Within r2SCAN, Ti2Pt9Al [P4/mmm] is found to have a ΔE_f of -0.88 eV per atom.
LaYGa2 [Amm2] was studied in r2SCAN, where its worst-axis ρ_0λ equals 31.3 ×10⁻¹⁶ Ω m².